{"formula": "Pd2PtAl6", "sg": "Immm, #71", "xc": "r2SCAN", "formation energy [eV/atom]": -0.74}
{"formula": "Al2Si7As2", "sg": "R3m, #160", "xc": "r2SCAN", "volume [Å³/atom]": 21.1}
{"formula": "Li3HTe", "sg": "Pm-3m, #221", "xc": "HSE06", "calculated band gap [eV]": 3.62}
{"formula": "Ca2YTe3", "sg": "P4/nmm, #129", "xc": "r2SCAN+rVV10", "net magnetic moment [μB/atom]": 0.00}
{"formula": "ThCoSi", "sg": "P6_3/mmc, #194", "xc": "r2SCAN", "rise of the highest Raman-active line for 1% of linear compression [cm⁻¹]": 17.9}
{"formula": "ScV5C6", "sg": "C2/m", "xc": "r2SCAN", "volume [Å³/atom]": 9.4}
{"formula": "Sr8As5Br", "sg": "I-4, #82", "xc": "HSE06 with spin-orbit coupling where it matters, averaged at 300 K, over all directions", "mean hole mass in HSE06 [mₑ]": 0.72}
{"formula": "TaFe2Ru9Ga2Al4", "sg": "C2/m, #12", "case": "double counting: fixed, bands: r2scan, kelvin: 600", "xc": "r2SCAN+DMFT at 600 K with a fixed double counting", "resistivity's change with a tenth of the assumed scattering rate [%]": 39, "paramagnet's electronic thermal conductivity at 600 K by DMFT [W/(m K)]": 8.5}